Simulation summary

Within PBEsol, the Al$_{3}$PAs$_{2}$(100) surface (I$\bar{4}$m2) (7.9 Å film) is found to have a valence band maximum below the vacuum level of 5.5 eV. Arsenic at the tellurium position (site 4 of 6) in a sheet of Bi$_{3}$SbTe$_{6}$ (1 in 12) was studied in PBE, where its work function equals 5.2 eV. Within RPBE, HfTiN2 (P4/mmm) is found to have an electronic density of states near the Fermi level (within about 0.2 eV) of 0.401 states/eV per atom and an average band velocity magnitude at E$_{F}$ of 7.476 10⁵ m/s. Within HSE06@PBE, the Zn$_{2}$BeS$_{2}$Te(010) surface (Imm2) (3.9 Å film) is found to have an electron affinity (EA) of 2.4 eV. Within PBE+D3, Al substituting for Ge (site 1 of 3) in Si3Ge3N8 (Pm) (1 in 6) (remark: doubtful: the moment doesn't fit the electron count, so bands are partly filled on this k-mesh) is found to have a total spin moment per cell of 0.736 μB and a largest local spin magnetic moment μ$_{spin}$ of 0.240 μB. Within PBE, a neutral vacancy on the arsenic sublattice in AlGaNAs (P3m1) (36-atom cell, from the pure elements) is found to have a formation energy E$_{f}$ of 0.0 eV. Within PBEsol, zirconium at the hafnium position in C15 Mo$_{2}$Hf (1 in 8) is found to have a ΔE$_{sub}$ of 0.1 eV. HfWTe8 (P422) was studied in PET-OMat-S (machine-learned potential), where its atomic volume equals 30 Å^3/atom.